Calculated properties

With transition-state theory on r²SCAN+rVV10, we obtain for the reaction O-H* + Hf(MeCp)2Me2 → O-Hf(MeCp)2Me* + CH4 (Hf(MeCp)2Me2 = dimethylbis(methylcyclopentadienyl)hafnium) on amorphous MoO3 with 4.1 OH/nm² (model of the native oxide on Mo) (1.46 nm² slab cell, gas phase at 10 Pa) (remark: this method missed its lab check on sticking probabilities; from a constrained structure, not a true saddle; one patch of a glass that a learned potential made; with estimated vibrations) a log₁₀ of the net reaction rate per surface site (s⁻¹) at 150 °C, side reactions ignored of 3.8, a log₁₀ of the net reaction rate per surface site (s⁻¹) at 250 °C, side reactions ignored of 2.9, a log₁₀ of the net reaction rate per surface site (s⁻¹) at 350 °C, side reactions ignored of 2.2 and a log₁₀ of the net reaction rate per surface site (s⁻¹) at 450 °C, side reactions ignored of 1.7.
With transition-state theory on r²SCAN+rVV10, we obtain for the reaction O-H* + Ru(acac)2(CO)2 → O-Ru(acac)(CO)2* + Hacac (Ru(acac)2(CO)2 = bis(acetylacetonato)dicarbonylruthenium) on amorphous Al2O3 surface with an OH density of 7.2 nm⁻² (2.22 nm² slab cell, gas phase at 10 Pa) (remark: this method missed its lab check on sticking probabilities; one patch of a glass that a learned potential made; the slab has a lower form) a log₁₀ of the net reaction rate per surface site (s⁻¹) at 150 °C, side reactions ignored of -9.0, a log₁₀ of the net reaction rate per surface site (s⁻¹) at 250 °C, side reactions ignored of -6.9, a log₁₀ of the net reaction rate per surface site (s⁻¹) at 350 °C, side reactions ignored of -5.8 and a log₁₀ of the net reaction rate per surface site (s⁻¹) at 450 °C, side reactions ignored of -5.2.
Calculations on the reaction [C3H3N2]* + Ru(tmm)(CO)3 → [C3H3N2]Ru(tmm)(CO)2* + CO (Ru(tmm)(CO)3 = tricarbonyl(trimethylenemethane)ruthenium) at a full inhibitor layer of imidazole (bound by imidazole → C3H3N2* + ½ H2; 6.1 per nm²), less one molecule per cell, on clean copper (111) surface (1.48 nm² slab cell, gas phase at 10 Pa) with transition-state theory on rev-vdW-DF2//r²SCAN+rVV10 (remark: not checked against measurements; a higher saddle may lie on the way; a spectator ligand has slipped on or left its metal; an unconfirmed saddle; the separated products may be too high; with estimated vibrations) yield a log₁₀ of the net reaction rate per surface site (s⁻¹) at 150 °C, side reactions ignored of -24.2, a log₁₀ of the net reaction rate per surface site (s⁻¹) at 250 °C, side reactions ignored of -19.8 and a log₁₀ of the net reaction rate per surface site (s⁻¹) at 350 °C, side reactions ignored of -16.8.
With transition-state theory on r²SCAN+rVV10, we obtain for the reaction RuO4 → RuO3* + O* at a full inhibitor layer of 2,2,6,6-tetramethyl-3,5-heptanedione (enol) (bound by Hthd → C11H19O2* + ½ H2; 1.7 per nm²), less one molecule per cell, on pristine TiN(100) (1.78 nm² slab cell, gas phase at 10 Pa) (remark: not checked against measurements; from a constrained structure, not a true saddle; its electronic state is in doubt; other bonds change too; with estimated vibrations) a log₁₀ of the net reaction rate per surface site (s⁻¹) at 150 °C, side reactions ignored of 4.3, a log₁₀ of the net reaction rate per surface site (s⁻¹) at 250 °C, side reactions ignored of 4.3 and a log₁₀ of the net reaction rate per surface site (s⁻¹) at 350 °C, side reactions ignored of 4.2.
Calculations on the reaction O-H* + Y(MeCp)3 → O-Y(MeCp)2* + MeCpH (Y(MeCp)3 = tris(methylcyclopentadienyl)yttrium) on amorphous HfO2 surface with an OH density of 6.7 nm⁻² (1.19 nm² slab cell, gas phase at 10 Pa) with transition-state theory on optB88-vdW//r²SCAN+rVV10 (remark: r2SCAN+rVV10 missed its lab check on sticking probabilities; a lower path may exist; crowded by its periodic images; one patch of a glass that a learned potential made) yield a log₁₀ of the net reaction rate per surface site (s⁻¹) at 150 °C, side reactions ignored of 4.2, a log₁₀ of the net reaction rate per surface site (s⁻¹) at 250 °C, side reactions ignored of 4.1, a log₁₀ of the net reaction rate per surface site (s⁻¹) at 350 °C, side reactions ignored of 4.1 and a log₁₀ of the net reaction rate per surface site (s⁻¹) at 450 °C, side reactions ignored of 4.0.
With transition-state theory on rev-vdW-DF2//r²SCAN+rVV10, we obtain for the reaction Hf(NMe2)4 → C8H23HfN4* + H* (by C-H scission; Hf(NMe2)4 = tetrakis(dimethylamido)hafnium) at a full inhibitor layer of octylphosphonic acid (bound by OctPO3H2 → PC8H18O3* + ½ H2; 5.4 per nm²) on clean tungsten (110) surface (1.48 nm² slab cell, gas phase at 10 Pa) (remark: not checked against measurements; a surface atom is drawn up, over an unknown barrier; from a constrained structure, not a true saddle; its electronic state is in doubt; the final products' energy is unknown; with estimated vibrations) a log₁₀ of the net reaction rate per surface site (s⁻¹) at 150 °C, side reactions ignored of -160.6, a log₁₀ of the net reaction rate per surface site (s⁻¹) at 250 °C, side reactions ignored of -131.2 and a log₁₀ of the net reaction rate per surface site (s⁻¹) at 350 °C, side reactions ignored of -111.2.
With transition-state theory on r²SCAN+rVV10, we obtain for the reaction Ru(C5H5)(CO)2* + H2 → RuH(C5H5)(CO)2* + H* (with that H on an atom that held the fragment) on β-Si3N4(0001) with 6.0 OH and 6.0 NH per nm², carrying the product of O-H* + RuCpEt(CO)2 → O-Ru(C5H5)(CO)2* + C2H6 (1.50 nm² slab cell, gas phase at 10 Pa) (remark: not checked against measurements; a by-product's leaving isn't counted; a product has no bond to the surface, and might desorb; other bonds change too; the slab has a lower form) a log₁₀ of the net reaction rate per surface site (s⁻¹) at 150 °C, side reactions ignored of -13.5, a log₁₀ of the net reaction rate per surface site (s⁻¹) at 250 °C, side reactions ignored of -10.3, a log₁₀ of the net reaction rate per surface site (s⁻¹) at 350 °C, side reactions ignored of -8.1 and a log₁₀ of the net reaction rate per surface site (s⁻¹) at 450 °C, side reactions ignored of -6.6.
With transition-state theory on optB88-vdW//r²SCAN+rVV10, we obtain for the reaction [C5H7O2]* + Ru(tmm)(CO)3 → [C5H7O2]Ru(tmm)(CO)2* + CO (Ru(tmm)(CO)3 = tricarbonyl(trimethylenemethane)ruthenium) at a full inhibitor layer of acetylacetone (enol) (bound by Hacac → C5H7O2* + ½ H2; 2.5 per nm²), less one molecule per cell, on bare Ru(0001) (1.57 nm² cell, gas at 10 Pa) (remark: not checked against measurements; a higher saddle may lie on the way; from a constrained structure, not a true saddle; other bonds change too; the top may be a constrained point on the way into the layer; with estimated vibrations) a log₁₀ of the net reaction rate per surface site (s⁻¹) at 150 °C, side reactions ignored of -1.2, a log₁₀ of the net reaction rate per surface site (s⁻¹) at 250 °C, side reactions ignored of -1.0 and a log₁₀ of the net reaction rate per surface site (s⁻¹) at 350 °C, side reactions ignored of -0.9.
Calculations on the reaction O-H* + Ru(EtCp)2 → O-Ru(EtCp)* + EtCpH (Ru(EtCp)2 = bis(ethylcyclopentadienyl)ruthenium) at a full inhibitor layer of (3-aminopropyl)triethoxysilane (bound by APTES + H* → SiC7H18NO2* + C2H6O; 0.7 per nm²) on SiOCH model surface of methylated a-SiO2 (2.8 Si-CH3/nm², 1.4 OH/nm²) (1.45 nm² slab cell, gas phase at 10 Pa) with transition-state theory on optB88-vdW//r²SCAN+rVV10 (remark: not checked against measurements; one patch of a glass that a learned potential made; the slab may have a lower form; with estimated vibrations) yield a log₁₀ of the net reaction rate per surface site (s⁻¹) at 150 °C, side reactions ignored of -22.1, a log₁₀ of the net reaction rate per surface site (s⁻¹) at 250 °C, side reactions ignored of -17.0 and a log₁₀ of the net reaction rate per surface site (s⁻¹) at 350 °C, side reactions ignored of -13.7.
Calculations on the reaction AlCl3 → AlCl* + Cl* + Cl* at a full inhibitor layer of aniline (bound by aniline → C6H6N* + ½ H2; 2.6 per nm²), less one molecule per cell, on clean molybdenum (110) surface (1.54 nm² slab cell, gas phase at 10 Pa) with transition-state theory on rev-vdW-DF2//r²SCAN+rVV10 (remark: not checked against measurements; the product can fall back, so it assumes a further step that takes 1 s; with estimated vibrations) yield a log₁₀ of the net reaction rate per surface site (s⁻¹) at 150 °C, side reactions ignored of -1.8, a log₁₀ of the net reaction rate per surface site (s⁻¹) at 250 °C, side reactions ignored of -1.5 and a log₁₀ of the net reaction rate per surface site (s⁻¹) at 350 °C, side reactions ignored of -1.2.
Calculations on the reaction HfCp2Me2 → C12H15Hf* + H* (by C-H scission; HfCp2Me2 = bis(cyclopentadienyl)dimethylhafnium) on clean cobalt (0001) surface (0.84 nm² slab cell, gas phase at 10 Pa) with transition-state theory on rev-vdW-DF2//r²SCAN+rVV10 (remark: this method missed its lab check on sticking probabilities; assumes that the H is carried off; crowded by its periodic images; other bonds change too) yield a log₁₀ of the net reaction rate per surface site (s⁻¹) at 150 °C, side reactions ignored of 4.1, a log₁₀ of the net reaction rate per surface site (s⁻¹) at 250 °C, side reactions ignored of 4.1, a log₁₀ of the net reaction rate per surface site (s⁻¹) at 350 °C, side reactions ignored of 4.1 and a log₁₀ of the net reaction rate per surface site (s⁻¹) at 450 °C, side reactions ignored of 4.0.